Computed values

MgHgZn3Te5 (space group R3m) was studied in r2SCAN, where its effective mass of electrons equals 0.09 mₑ.
Within r2SCAN, tetragonal AgZn<sub>2</sub>AlTe<sub>4</sub> (space group No. 121) is found to have a volume per atom of 29.6 Å³ per atom.